Within rev-vdW-DF2, SiH(NMe2)3 adsorbed on Ru(0001), with a quarter layer of O in hcp hollows (2×2) (non-dissociative adsorption, θ = 0.99 nm⁻²) (remark: at best metastable, as a reacted form is lower in r2SCAN+rVV10) is found to have a shortest bond from adsorbate H to surface Ru of 2.05 Å.